{"formula": "bare TiN(100) versus amorphous SiO2 with 4.1 OH per nm²", "case": "initial uptake of tricarbonyl(trimethylenemethane)ruthenium after the inhibitor acetylacetone (enol) (100 Pa; a full layer wherever it stays), precursor at 10 Pa", "xc": "transition-state theory on r²SCAN+rVV10 (no better than guessing on published processes)", "remark": "this method missed its lab check on sticking probabilities; first steps on ideal surfaces, not a film's selectivity; one patch of a glass that a learned potential made; the reference surface relaxed to a lower form; the slab has a lower form; this approach missed its lab check on selectivity; uptake on TiN(100) may be too low", "log₁₀ of the uptake-rate ratio of TiN(100) to SiO2 at 150 °C": -31.6}
{"formula": "bare Ru(0001)", "case": "ordered monolayer of the alkyne C14H26 (R-C≡CH → RCC* + ½ H2, R = dodecyl), 4.54 molecules per nm², 2 per cell", "xc": "BEEF-vdW on rev-vdW-DF2 geometries", "remark": "this kind of calculation missed its lab check; such changes were mostly too negative", "overlayer-induced change in work function ΔW [eV]": -1.25}
{"formula": "a shorted capacitor of polar (Pca21) Hf0.5Zr0.5O2 (001) between Ti-ended TiN(111) electrodes", "case": "8 cation planes thick, ordered alloy, rock-salt TiN strained to fit the film, abrupt single-domain model, polarization counted from cubic fluorite, with Ti in place of all the outermost cations at its top interface, polarized away from the top interface, planes counted from the interface that the polarization points away from", "xc": "r²SCAN+rVV10", "remark": "not checked against measurements; the film became distorted at an interface", "DOS(EF) of cation plane 7 [per eV per cation]": 0.047, "DOS(EF) of cation plane 8 [per eV per cation]": 0.31}
{"formula": "amorphous 1:3:2 indium-gallium-zinc oxide", "case": "O atom (of a hydroxyl; neighbours Ga at 1.86 Å (which has 4 O), Ga at 1.87 Å (4 O); H at 1.046 Å; 1.05 Å from the defect) at interstitial H (charge -1; as a hydroxyl; nearest metals Ga at 2.4 Å, Ga at 2.4 Å, In at 2.6 Å, In at 2.6 Å and Ga at 3.0 Å)", "xc": "DFT-r2SCAN", "remark": "such values missed their lab check; a learned potential made the glass; it may ionize in a larger cell; metals trap two of the electrons, and in HSE06 such forms are almost never as stable as charge +1", "oxygen-17 quadrupolar coupling C_Q [MHz]": 5.43, "asymmetry ηQ of the quadrupole coupling tensor": 0.08}